Computed values

[r2SCAN] 2H-SiC [No. 186], initial structure: wurtzite (remark: doubtful: it includes the strain energy of another functional's geometry): structural energy difference relative to the P63mc form = 3.97 meV per atom
[SevenNet-0 (machine-learned potential)] zinc-blende ZnS [No. 216]: structural energy difference relative to the P63mc form = -2.88 meV per atom